DFT results

* monoclinic LuWO4 in P2/c: r2SCAN+U density ρ 9.93 g/cm^3, energy above the lowest-energy combination of other phases 9 meV atom⁻¹
* monoclinic Sc4GeSe3 in C2/m: r2SCAN calculated electronic band gap 0.0 eV
* Cu2MgGeTe4 in I-4, temperature: 300: r2SCAN+rVV10 largest eigenvalue of κ_lat (r2SCAN, phonon BTE, T = 300 K) 5.59 W/(m·K), average lattice thermal conductivity κL at room temperature without isotope scattering (Boltzmann transport equation, r2SCAN) 5.55 W/(m·K), fractional four-phonon contribution to the inverse lifetime of heat-carrying phonons at room temperature from Boltzmann transport theory at the r2SCAN level 17.0 %, MFP below which phonons contribute 50% of κ_lat at room temperature (r²SCAN, BTE) 101.0 nm, κ_lat along the a axis at room temperature from the phonon Boltzmann equation in r2SCAN 5.59 W/(m·K), b-axis κl at room temperature obtained by solving the BTE with the r²SCAN functional 5.59 W/(m·K)
* hexagonal Sc2InS in P63/mmc: r2SCAN+rVV10 color coordinate difference a* − b* -13